{"compound": "C16H22Br6F2P2Sn", "space_group": "P-1", "method": "rVV10", "lowest zone-center optical phonon frequency (negative if imaginary) [1/cm]": 24.99}
{"compound": "bcc iron", "space_group": "No. 229", "measured": "saturation moment per atom = 2.2 μB (bcc)", "method": "LDA", "net magnetic moment μ [Bohr magnetons per atom]": 2.02}